DFT results

With PBEsol on r2SCAN+rVV10 geometries, we obtain for a free-standing (001) film of 6 cation layers cut from polar orthorhombic (Pca21) Hf0.5Zr0.5O2 (polar axis c, Hf and Zr in alternate planes, 1×2 cell, with 3 × (F⁻ added on the positive face and O replaced by F on the negative face) per 53 Å² cell) (remark: not checked against measurements; includes the effect of the field from its faces' net charge; it may have no barrier to the lower form; only metastable) an excess energy normalised to surface area, averaged over both sides, taking the crystal and free HF and H2O at 0 K as zero of 0.480 J/m2 and an E_rel w.r.t. bulk monoclinic P21/c, HF(g) and H2O(g) at 0 K of 187.8 meV per cation. With r2SCAN on r2SCAN+rVV10 geometries, we obtain for a free-standing HfO2 slab (parent phase: polar orthorhombic Pca21, orientation: (011), cation layers: 7) (c as the polar axis, unpassivated) (remark: not checked against measurements; includes the effect of the field from its faces' net charge; it may have no barrier to the lower form; only metastable) a surface excess energy per unit area relative to the parent crystal, averaged over both sides of 1.910 J/m2 and a total energy relative to the bulk m-phase (P21/c) of 694.1 meV per cation. With LDA on r2SCAN+rVV10 geometries, we obtain for a free-standing ZrO2 slab (parent phase: polar orthorhombic Pca21, orientation: (011), cation layers: 8) (top and bottom surfaces each with 1 adsorbed HCl per 38 Å² cell, polar direction c) (remark: not checked against measurements; includes the effect of the field from its faces' net charge; it may have no barrier to the lower form; only metastable) a surface excess energy per unit area relative to the parent crystal and gaseous HCl at 0 K, averaged over both sides of 0.783 J/m2 and a total energy referenced to the bulk monoclinic (P21/c) crystal and isolated HCl molecules at T = 0 K of 271.3 meV per cation.